Computed values

| crystal | system | method | direction-averaged hole mass mh (harmonic mean) [mₑ] | strain energy Es [meV per atom] | uniaxial stress (+ tensile, − compressive) [GPa] |
|---|---|---|---|---|---|
| beta-Zr2N2S | +1.5% uniaxial deformation along [1-100] | LDA | 0.454 | 1.938 | 2.958 |